Computed values

compound & space group & case & functional & remark & result \\
\hline
W5HfN6(10-10) surface & P-31m & film thickness 13.0 Å & r2SCAN meta-GGA & - & electronic DOS in a window of about ±0.2 eV centered on the Fermi energy 0.507 states/eV per atom \\
O3-RhNaO2(11-20) surface & - & film thickness 4.7 Å & DFT (PBEsol) & - & average nearest-neighbour interatomic distance 2.061 Å; film thickness measured between the outermost atomic centers 3.544 Å; shortest interatomic distance d_min 1.938 Å \\
ordered Si0.125Ge0.875 & P-43m & - & DFT (PBEsol) & - & V/N 22.6 Å3/atom \\
2H-WSSe & P6_3mc & isolated sheet, thickness 1 layer & MS2 & doubtful & IP 5.18 eV \\
CrFe2 & Fmmm & - & DFT (PBEsol) & not the ground state & ΔE_f 0.04 eV per atom \\
cristobalite-like BPO$_4$ & - & Zn on the B site, 12.5% Zn-doped & r2SCAN meta-GGA & - & total spin moment m_s of the cell 1 Bohr magnetons; maximum local spin moment 0.140 Bohr magnetons \\
Sn4SSe2Te & Pm & isolated sheet, thickness 1 layer & rev-vdW-DF2 & doubtful & IP 4.58 eV \\
TaVC2(110) surface & P4/mmm & film thickness 8.7 Å & DFT (PBE) & - & average nearest-neighbour interatomic distance 2.080 Å; film thickness measured between the outermost atomic centers 6.637 Å; shortest interatomic distance d_min 1.949 Å \\
ordered InP0.5Sb0.5 & R3m & substitutional magnesium on the indium site (Mg_In) (next to 1 P and 3 Sb), 1 out of 14 & DFT (PBEsol) & - & electronic DOS in a window of about ±0.4 eV centered on the Fermi energy 0.133 states/eV per atom \\
InSc2N3 & C2/m & substitutional carbon on the nitrogen site (C_N) (site 4 of 4), 8.33% C doping & HSE06 hybrid DFT & - & theoretical widest DOS gap near the Fermi level E_F 0.699 eV; theoretical energy separation between the highest filled and lowest empty states 0.000 eV; total spin moment m_s of the cell 1 Bohr magnetons; maximum local spin moment 0.300 Bohr magnetons \\
InAs & - & (110) film, about 9 Å thick & DFT (PBEsol) & - & theoretical bandgap 0.83 eV \\
Al6PN2As3 & P31m & - & DFT-LDA & - & maximum zone-centre vibrational frequency of the computational cell 633.1 cm^-1; E_mix (ref. Al2PAs and Al2NAs, both P3m1) -32.83 meV atom⁻¹ \\
Lu2Y2O3S3 & Pm & - & DFT (PBEsol) & - & ΔE_f -2.82 eV per atom \\
ZnGeN2(11-20) surface & R3m & film thickness 4.8 Å & DFT-LDA & doubtful: it includes the strain energy of another functional's geometry & specific surface energy 1.68 J/m^2 \\
ordered Sc0.5In0.5N & P4/mmm & neutral nitrogen vacancy (V_N) (next to 4 In and 2 Sc), pure-element reservoirs, 32-atom supercell & DFT (PBE) & - & formation energy E_f 1.48 eV \\
HfAg2BaO4 & C2/m & - & DFT (PBEsol) & - & theoretical bandgap 2.00 eV \\
Cd2MnS3 & P3m1 & In substituting for Cd (site 2 of 2), 25% In & DFT (PBEsol) & not the ground state; doubtful: the moment doesn't fit the electron count, so bands are partly filled on this k-mesh & total spin moment m_s of the cell 9.286 Bohr magnetons; maximum local spin moment 4.241 Bohr magnetons \\
zinc-blende InSb & F-43m & (110) surface, 6.9 Å film & PET-OMat-S (machine-learned potential) & - & specific surface energy 0.36 J/m^2 \\
galena (PbS) & Fm-3m & (110) slab, film thickness 6.3 Å & DFT (PBEsol) & - & average nearest-neighbour interatomic distance 2.861 Å; film thickness measured between the outermost atomic centers 3.925 Å; shortest interatomic distance d_min 2.860 Å \\
PdPtSe2S2 & P-1 & substitutional bromine on the selenium site (Br_Se) (next to 2 Pt and 1 Se), 12.5% Br doping & WC & - & theoretical energy separation between the highest filled and lowest empty states 0.000 eV \\
LuYO3(11-20) surface & P6_3/mmc & film thickness 3.6 Å & PET-MAD-S 1.6 (machine-learned potential) & - & specific surface energy 1.21 J/m^2 \\
IrSi2 & Fm-3m & (111) surface, 6.6 Å film & vdW-DF-C09 & - & electronic DOS in a window of about ±0.2 eV centered on the Fermi energy 0.507 states/eV per atom \\
Tl2Au(101) surface & I4/mcm & film thickness 4.5 Å & optB88-vdW & doubtful: it includes the strain energy of another functional's geometry & specific surface energy 0.57 J/m^2 \\
SnCd3Te4 & P4/mmm & substitutional antimony on the tin site (Sb_Sn), 1 out of 4 & r2SCAN meta-GGA & - & a-axis length 4.345 Å; c lattice constant 12.32 Å; lattice volume change on a per-atom basis 0.063 % \\